| compound | symmetry | system | theory | remark | result | expt. |
|---|---|---|---|---|---|---|
| Cu2InMnSe4 | I-42m, tetragonal | indium-site gallium, 1 out of 4 | DFT-PBEsol | - | lattice constant a 5.633 Å; lattice constant c 11.18 Å; mean distance from the doped site to its 4 nearest neighbours 2.444 Å; change in volume per atom -1.362 % | - |
| CrMo2Co5 | Cmmm, orthorhombic | - | DFT-PBEsol | - | volume 11.3 Å³ per atom | - |
| SrAl2Te4 | I422, tetragonal | neutral strontium monovacancy, 28-site supercell | TASK | - | calculated widest gap near the Fermi level 2.866 eV; calculated gap between filled and empty levels 0.000 eV | - |
| TaMo7Ga4C4 | C2/m, monoclinic | dopants close together | r²SCAN+SOC | doubtful: it includes the strain energy of another functional's geometry | interaction energy of the pair (negative for attraction) -0.017 eV | - |
| Cu7In6 | R-3m, rhombohedral | - | DFT-r2SCAN | - | lattice constant a 5.221 Å; lattice constant c 27.26 Å | - |
| VMo4 | R-3m, rhombohedral | - | r²SCAN+SOC | doubtful: it includes the strain energy of another functional's geometry | formation energy -0.09 eV per atom | - |
| Mg2Fe3P | R-3m, rhombohedral | neutral phosphorus monovacancy, 24-atom supercell, elemental reference states | DFT-HSE06 | not the ground state; doubtful: it includes the strain energy of another functional's geometry | formation energy 2.62 eV | - |
| Fe5Ni6Ge | Immm | (001) surface, 15.7 Å film | SevenNet-l3i5 (machine-learned potential) | - | surface energy 2.24 J/m² | - |
| CaF2 | Fm-3m | (311) surface, 9.8 Å film | HSEsol | doubtful: it includes the strain energy of another functional's geometry | surface energy 0.97 J/m² | CaF2 (fluorite, Fm-3m): surface energy = 0.45 J/m² (controlled cleavage) |
| ZnIn2Se2S2 | Cmm2, orthorhombic | - | DFT-r2SCAN | - | formation energy -0.80 eV per atom | - |
| (10-10) Au2Cu3In surface | P-62m, hexagonal | thickness t = 8.5 Å | optPBE-vdW | - | density of states within about 0.2 eV of the Fermi level 0.334 states/eV per atom | - |
| (001) PtAg8 surface | I4/mmm, tetragonal | thickness t = 6.0 Å | DFT-PBEsol | - | surface energy 1.25 J/m² | - |